{"formula": "Ta13Mo3", "sg": "Amm2", "xc": "r2SCAN", "density of states N(E) averaged over approximately EF ± 0.4 eV [states/eV per atom]": 1.081}
{"formula": "TaMoRu2Ni2Si6", "sg": "Cm", "xc": "PBEsol", "density of states N(E) averaged over approximately EF ± 0.4 eV [states/eV per atom]": 0.428, "E_mix (ref. TaRuNiSi3 and MoRuNiSi3, both R3m) [meV atom⁻¹]": 2.931}
{"formula": "MnAl3", "sg": "I4/mmm", "case": "Al-site Zn (ZnAl) (site 1 of 2), 1 in 27", "xc": "PBEsol", "remark": "doubtful: the average over energy may be far from the value at the Fermi level itself, and can even change the other way", "density of states N(E) averaged over approximately EF ± 0.4 eV [states/eV per atom]": 0.358, "electron spin polarization in an energy window around EF [%]": 1.70}
{"formula": "TaPt", "sg": "P4/nmm", "case": "neutral Pt on the Ta site (PtTa), 32-atom cell", "xc": "PBEsol", "density of states N(E) averaged over approximately EF ± 0.4 eV [states/eV per atom]": 0.600}
{"formula": "TiNbAl2", "sg": "P4/mmm", "xc": "r2SCAN+SOC", "density of states N(E) averaged over approximately EF ± 0.4 eV [states/eV per atom]": 0.633}
{"formula": "Nb2VS6", "sg": "Cm", "xc": "LDA", "density of states N(E) averaged over approximately EF ± 0.4 eV [states/eV per atom]": 0.759, "maximum local spin moment [μB]": 0.000}
{"formula": "C15 TaCr2", "xc": "optPBE-vdW", "density of states N(E) averaged over approximately EF ± 0.4 eV [states/eV per atom]": 1.095}
{"formula": "CoPdPt2Se6", "sg": "R-3", "xc": "vdW-DF-C09", "density of states N(E) averaged over approximately EF ± 0.4 eV [states/eV per atom]": 0.513, "E_mix (ref. CoPd3Se6 and CoPt3Se6, both R-3) [meV atom⁻¹]": -39.99}
{"formula": "CsRbHgF6", "sg": "P3m1", "case": "neutral Rb interstitial (Rb_i), 27-atom cell", "xc": "optB86b-vdW", "remark": "doubtful: the average over energy may be far from the value at the Fermi level itself, and can even change the other way", "density of states N(E) averaged over approximately EF ± 0.4 eV [states/eV per atom]": 0.565}
{"formula": "InSnSb", "sg": "R3m", "case": "In-site Pt (PtIn) (site 1 of 2), 1 in 8", "xc": "PBEsol", "density of states N(E) averaged over approximately EF ± 0.4 eV [states/eV per atom]": 0.442}
{"formula": "WNi6Ga", "sg": "P4/mmm", "case": "neutral missing Ga atom (VGa), 32-atom cell", "xc": "MS0", "density of states N(E) averaged over approximately EF ± 0.4 eV [states/eV per atom]": 0.660}
{"formula": "Nb2PtSi2", "sg": "P4/mbm", "case": "neutral Nb vacancy, 30-atom cell", "xc": "PBEsol", "density of states N(E) averaged over approximately EF ± 0.4 eV [states/eV per atom]": 0.497}
{"formula": "AgSn5", "sg": "Fmmm", "case": "Ag-site In (InAg), 1 in 4", "xc": "r2SCAN", "remark": "doubtful: this method may have relaxed the cell to another structure than the given one", "density of states N(E) averaged over approximately EF ± 0.4 eV [states/eV per atom]": 0.458}
{"formula": "L12 TaRh3", "case": "Rh-site Mo (MoRh), 1 in 24", "xc": "PBEsol", "density of states N(E) averaged over approximately EF ± 0.4 eV [states/eV per atom]": 0.628}
{"formula": "Ta6W5Ru", "sg": "Immm", "xc": "PBEsol", "remark": "doubtful: it relaxed to a cell whose proportions differ from the given one's by over 8%", "density of states N(E) averaged over approximately EF ± 0.4 eV [states/eV per atom]": 0.539}
{"formula": "Eu2ZnCu3Ga4", "sg": "Cm", "xc": "HISS", "density of states N(E) averaged over approximately EF ± 0.4 eV [states/eV per atom]": 0.384, "electron spin polarization in an energy window around EF [%]": -2.35, "maximum local spin moment [μB]": 6.973}
{"formula": "Mg3Pd2Ag3", "sg": "P-62m", "case": "neutral missing Mg atom (VMg), 24-atom cell", "xc": "PBEsol", "density of states N(E) averaged over approximately EF ± 0.4 eV [states/eV per atom]": 0.320}
{"formula": "Pt2Se3Te", "sg": "P3m1", "xc": "BEEF-vdW", "density of states N(E) averaged over approximately EF ± 0.4 eV [states/eV per atom]": 0.317}
{"formula": "Au3Ag3In2", "sg": "Pmmm", "xc": "PBEsol", "density of states N(E) averaged over approximately EF ± 0.4 eV [states/eV per atom]": 0.287}
{"formula": "LaPt2B", "sg": "P3212", "xc": "r2SCAN+SOC", "density of states N(E) averaged over approximately EF ± 0.4 eV [states/eV per atom]": 0.293}
{"formula": "La6Sb3As2Te", "sg": "C2/m", "case": "neutral missing La atom (VLa) (next to 3 As and 3 Sb), 36-atom cell", "xc": "HSE06", "density of states N(E) averaged over approximately EF ± 0.4 eV [states/eV per atom]": 0.152}
{"formula": "La3Ni2O6", "sg": "I4/mmm", "case": "S substituting for O (4-fold site), 1 in 18", "xc": "PBEsol", "density of states N(E) averaged over approximately EF ± 0.4 eV [states/eV per atom]": 0.533, "electron spin polarization in an energy window around EF [%]": -23.90, "total spin magnetic moment of the cell [μB]": 2.292, "maximum local spin moment [μB]": 0.348}
{"formula": "alpha-TiCr2", "case": "Ti-site Ta (TaTi), 1 in 8", "xc": "AM05", "density of states N(E) averaged over approximately EF ± 0.4 eV [states/eV per atom]": 0.641}
{"formula": "Ta2AlC MAX phase", "case": "Al-site Cd (CdAl), 1 in 8", "xc": "PBEsol", "density of states N(E) averaged over approximately EF ± 0.4 eV [states/eV per atom]": 0.326}
{"formula": "Ca2ScPt7P3", "sg": "I-4m2", "case": "neutral Sc on the Pt site (ScPt) (site 2 of 4), 26-atom cell", "xc": "r2SCAN+D3(BJ)-ATM", "density of states N(E) averaged over approximately EF ± 0.4 eV [states/eV per atom]": 0.328}
{"formula": "TaW3S3Se5", "sg": "Cm", "case": "neutral Ta interstitial, 24-atom cell", "xc": "rVV10", "remark": "doubtful: the cells may differ in a second way, such as a distortion that only some of them made, so their differences needn't come from the stated change", "density of states N(E) averaged over approximately EF ± 0.4 eV [states/eV per atom]": 0.306}
{"formula": "Sr2Ga6Al7Si", "sg": "Immm", "case": "close pair", "xc": "PBEsol", "density of states N(E) averaged over approximately EF ± 0.4 eV [states/eV per atom]": 0.309, "E_int of the pair (< 0 for attraction) [eV]": 0.201}
{"formula": "Mg2LaPt", "sg": "Cmcm", "case": "In substituting for Mg, 1 in 12", "xc": "HSE06", "density of states N(E) averaged over approximately EF ± 0.4 eV [states/eV per atom]": 0.431}
{"formula": "YHfCu10", "sg": "Pmmm", "xc": "MGGAC", "density of states N(E) averaged over approximately EF ± 0.4 eV [states/eV per atom]": 0.576}
{"formula": "Pd3Ni", "sg": "P4/mmm", "case": "neutral missing Pd atom (VPd) (next to 4 Ni and 8 Pd), 32-atom cell", "xc": "r2SCAN", "density of states N(E) averaged over approximately EF ± 0.4 eV [states/eV per atom]": 0.981, "electron spin polarization in an energy window around EF [%]": -36.93, "total spin magnetic moment of the cell [μB]": 13.89, "maximum local spin moment [μB]": 1.127}
{"formula": "Sr3Au2In7", "sg": "C2/m", "xc": "WC", "density of states N(E) averaged over approximately EF ± 0.4 eV [states/eV per atom]": 0.413}
{"formula": "SrCoRuGe2", "sg": "I-4m2", "case": "Co-site Pt (PtCo), 1 in 5", "xc": "r2SCAN+rVV10", "density of states N(E) averaged over approximately EF ± 0.4 eV [states/eV per atom]": 0.445}